{"compound": "CH2CHC(a) → CHCHC(a) + H(a) on the Al-terminated (100) face of RuAl", "method": "RPBE//rev-vdW-DF2", "remark": "not checked against measurements", "reaction energy with each species adsorbed separately [eV]": 0.39}
{"compound": "clean (111) surface of platinum", "system": "reaction BuSH → C4H9S* + H* (by C-H scission; BuSH = butanethiol), lateral cell area: 1.07 nm²", "method": "rev-vdW-DF2//r2SCAN+rVV10", "remark": "not checked against measurements; its electronic state is in doubt", "E(adsorbed products) − E(separated reactants), with the surface annealed [eV]": -1.61}